Calculated properties

Compound & Symmetry & System & Functional & Remark & Result \\
\hline
Zn(C$_{2}$H$_{5}$)$_{2}$* fragmentation step giving Zn(C$_{2}$H$_{5}$)* + C$_{2}$H$_{5}$* on an Rh(111) slab & - & - & harmonic transition-state theory on RPBE//rev-vdW-DF2 & it probably has a faster way to split; no saddle, as the path falls straight to the products; a reactant or product has no intact minimum & 300 °C reverse rate constant per site at unit coverages, log10(k/s⁻¹) 2.5 \\
α-quartz SiO2 & P3221 & C on Si's site next to Ga on Si's site, charge 0, spin 1/2, about C1 symmetry, nucleus: Ga with 4 O at 1.77 to 1.95 Å, part of the defect, 3.55 Å from the atom with the most spin & DFT-HSE06 & - & ⁶⁹Ga nuclear quadrupole coupling eQV_zz/h 53.4 MHz; η 0.15; net unpaired spin inside the atomic Voronoi polyhedron 0.000 electrons \\
fluorine–technetium neutral-atom pair in isolation & - & unrestricted formalism, lowest electronic state obtained & scalar-relativistic r2SCAN & - & net number of unpaired spins at a separation of 0.5 Å 2; net number of unpaired spins at a separation of 0.6 Å 0.00; net number of unpaired spins at a separation of 0.7 Å 0.00; net number of unpaired spins at a separation of 0.8 Å 0.00; net number of unpaired spins at a separation of 0.9 Å 0.00; net number of unpaired spins at a separation of 1 Å 0.00 \\
amorphous TiO2 with 4.1 OH per nm² & - & HfCl4 adsorbed on a full inhibitor layer of 3-hexyne (bound by hexyne + H* → C6H11*; 2.7 per nm²), 1.46 nm² cell & transition-state theory on r2SCAN+rVV10 & not checked against measurements; one patch of a glass that a learned potential made; with estimated vibrations & activation energy for molecular desorption from the Arrhenius equation at 250 °C 1.92 eV; lg(A/s⁻¹) for desorption of the undissociated molecule, T = 250 °C 17.8; base-10 logarithm of the rate constant for desorption of the intact molecule in s⁻¹ at 150 °C -5.1; base-10 logarithm of the rate constant for desorption of the intact molecule in s⁻¹ at 250 °C -0.7; base-10 logarithm of the rate constant for desorption of the intact molecule in s⁻¹ at 350 °C 2.3 \\
4H-silicon carbide & - & F in an interstitial position (F$_{i}$), 4H, q = -1, n$_{def}$ = 1×10²⁰ cm⁻³, without phonon-carrier scattering, isotropic average & HSE06 (partly with r2SCAN force constants) + T-matrix and Boltzmann transport & the same calculation in r2SCAN missed its lab check on dopants that give free carriers; the defect's scattering is probably a little low; from a small supercell, whose images affect the defect strongly & lattice thermal conductivity κ$_{L}$ at room temperature with the defect modeled as a massless force-constant perturbation 363 W/(m·K) \\
the reaction Ru(EtCp)(dmpd)* → Ru(EtCp)* + dmpd* on Ru(0001) precovered with 10.1 H per nm² & - & 1.59 nm² cell, dmpd: 2,4-dimethylpentadienyl & optB88-vdW//rev-vdW-DF2 & the same calculation in rev-vdW-DF2 missed its lab check on clean surfaces' barriers; the search may have missed a lower arrangement of the layer; any barrier to entering the layer is left out; only an estimate, as no saddle converged; further bonds break past the saddle & E$_{a}$,app (from the gas-phase reactant) -0.63 eV \\
indium gallium zinc oxide & R3m, rhombohedral & F in an interstitial position (F$_{i}$), growth conditions chosen to minimise the dopant's formation energy, F chemical potential -2.84 eV referenced to the element & r2SCAN with HSE06 band edges & a lower state may be missing; not checked against measurements & formation energy in the -1 charge state with the Fermi level at the valence band maximum 4.32 eV; formation energy (E$_{F}$ = E$_{g}$/2) 2.81 eV \\
amorphous In-Ga-Zn oxide (In:Ga:Zn = 4:2:3) & - & O atom (neighbours Zn at 1.89 Å (which has 4 O), Zn at 2.00 Å (4 O), In at 2.11 Å (4 O), In at 2.35 Å (6 O); 3.77 Å from the defect) at an O vacancy holding one H (charge 0; as H on metal; the missing O was bonded to 2 In and 1 Zn; nearest metals In at 1.8 Å, Zn at 2.0 Å, In at 2.2 Å, In at 3.5 Å and Ga at 3.5 Å) & DFT-r2SCAN & a learned potential made the glass; it may ionize in a larger cell; this form is never the stable one in HSE06 & s-channel spin population in the atom's projector augmented-wave sphere 0.007 electrons; spin-up minus spin-down p occupancy of the atom's PAW sphere 0.058 electrons \\
unpassivated silicon (100) in the p(2×2) tilted-dimer structure & - & C atom (bonded to 3 H and O; one of 4 alike) of intact adsorbed Ti(OMe)4, areal coverage of 0.85 per square nanometer & HSE06 ΔSCF on r2SCAN+rVV10 geometries & its lab check passed, but had no case like this; less sure, as electrons probably drifted into a level that the hole pulls down & carbon 1s ionisation energy referred to the adsorbate-free surface's vacuum level after calibration against a single measured line 291.91 eV \\
bare TiN(100) & - & WF6 adsorbed on a full inhibitor layer of butanethiol (bound by BuSH → C4H9S* + ½ H2; 5.6 per nm²), 1.78 nm² cell & transition-state theory on rev-vdW-DF2//r2SCAN+rVV10 & not checked against measurements; its electronic state is in doubt; the reference layer relaxed to a lower form; with estimated vibrations & base-10 logarithm of the rate constant for desorption of the intact molecule in s⁻¹ at 250 °C 12.9 \\
AlEt3 adsorbed on hydroxylated monoclinic HfO2(-111), with 2.3 terminal OH, 2.3 bridging OH and 2.3 H2O per nm² & - & molecularly adsorbed at 0.76 per nm² & HSE06-D3//r2SCAN+rVV10 & not checked against measurements; counts from the monomer, though the vapour can be largely dimers; a bond of the surface opens & E$_{ads}$ (negative for stable adsorption) -1.96 eV \\
NaAlSi & P4/nmm & r2SCAN structure & DFT-HSE06 & - & average Fermi velocity 4.72 ×10⁵ m/s \\